Simulation summary

## baddeleyite-type hafnium oxide, defect pair of C at the O position and Li at an interstitial site, charge -1, on the O site with 4 Hf at 2.14 to 2.25 Å, atom: C with 1 Li at 2.13 Å, 4 Hf at 2.13 to 2.18 Å and 3 O at 2.67 to 2.73 Å, part of the defect
r2SCAN ΔSCF results
remark: such values missed their lab check
core-level C 1s binding-energy shift (relative to interstitial C at charge +4): -12.01 eV
initial-state part of the C 1s shift (relative to interstitial C at charge +4): -10.51 eV
final-state (screening) part of the C 1s shift (relative to interstitial C at charge +4): -1.50 eV

## dried amorphous SiO2, with strained, exposed Si and 1.4 free OH per nm², C atom (bonded to 3 H and C; 2.2 Å above the adsorbate-free surface's top heavy atom) of intact adsorbed iPrOH, coverage 0.69 per nm²
r2SCAN ΔSCF on r2SCAN+rVV10 geometries results
remark: not checked against measurements; one small patch, and a learned potential made the glass; the surface is metastable, as it has a lower form; at best metastable, as a reacted form is lower
core-level C 1s binding-energy shift (relative to C bonded to 3 H and C in gaseous iPrOH, a mean over 2 such atoms): 1.33 eV
initial-state part of the C 1s shift (relative to C bonded to 3 H and C in gaseous iPrOH, a mean over 2 such atoms): 1.93 eV
final-state (screening) part of the C 1s shift (relative to C bonded to 3 H and C in gaseous iPrOH, a mean over 2 such atoms): -0.60 eV

## hydroxylated α-Al2O3(0001), with 15.3 bridging OH per nm², C atom (in C3H8HfN; bonded to 3 H and N) of the adsorbed product of the step O-H* + (O)2Hf(NEtMe)2* → (O)3Hf(NEtMe)* + HNEtMe (earlier: Hf(NEtMe)4 binds at O-H and loses NEtMe as HNEtMe, then the grafted group loses NEtMe as HNEtMe to another O-H), coverage 0.73 per nm²
r2SCAN ΔSCF on r2SCAN+rVV10 geometries results
remark: not checked against measurements; the product may have lower forms
core-level C 1s binding-energy shift (relative to C bonded to 3 H and N in gaseous Hf(NEtMe)4, a mean over 4 such atoms): -0.98 eV
initial-state part of the C 1s shift (relative to C bonded to 3 H and N in gaseous Hf(NEtMe)4, a mean over 4 such atoms): -0.49 eV
final-state (screening) part of the C 1s shift (relative to C bonded to 3 H and N in gaseous Hf(NEtMe)4, a mean over 4 such atoms): -0.49 eV